Formula  Space group  Case  Method  Result
trigonal ordered GaAs₀.₅Sb₀.₅  P3m1, No. 156  -  GGA-PBE  cell volume per atom 26.9 A^3/atom
orthorhombic tin tungsten chromium sulfide (Sn₂WCrS₈)  Pmm2, No. 25  freestanding sheet, layer count 2  r²SCAN  calculated VBM–CBM gap 0.00 eV